With HSE, we obtain for hydrogen interstitial (H_i) in amorphous InGaZnO4 (sample #1 (168 atoms), Fermi level at the CBM, relative to ½H2) (remark: a learned potential made the glass; not checked against measurements) a formation energy at the most stable site (charge +1) of -1.08 eV and a formation energy at the most stable site (charge -1, counting only the hydride at -1) of 0.53 eV.